At the LDA level, a (101) film of Nb2Co (about 10 Å thick, with Mn for the outermost Co) shows a density of states within about 0.2 eV of the Fermi energy of 1.292 states/eV per atom.
At the r2SCAN level, the monoclinic SnTe₅ (100) surface (No. 10) (16.4 Å thick layer) shows a density of states within about 0.2 eV of the Fermi energy of 0.677 states/eV per atom.